Calculated properties

When AgAlSTe (I212121) is calculated with r2SCAN meta-GGA, the a is 5.896 Å, the unit-cell parameter b is 6.283 Å and the cell length c is 11.06 Å. When Sc substituting for Ti (Sc_Ti) in Hf₂TiSiO₈ (I4̄m2, #119) (1 out of 4) is calculated with r2SCAN meta-GGA, the a is 6.679 Å, the cell length c is 6.233 Å, the doped-site bond distance d_avg, averaged over the 4 nearest neighbours is 1.921 Å and the volume change per atom is 1.087 %. We ran r2SCAN meta-GGA on Pt substituting for Ir (Pt_Ir) in MoIr₃ (P6₃/mmc, #194) (1 out of 18) and found that its a is 5.507 Å, its cell length c is 4.395 Å, its doped-site bond distance d_avg, averaged over the 12 nearest neighbours is 2.747 Å and its volume change per atom is 0.302 %. When Mg₂Sc₃Pd₄ (P3̄m1, #164) is calculated with r2SCAN meta-GGA, the a is 4.575 Å, the cell length c is 8.803 Å, the mass per unit volume is 6.340 g/cc, the avg. NN distance rNN is 2.725 Å and the smallest interatomic separation is 2.700 Å.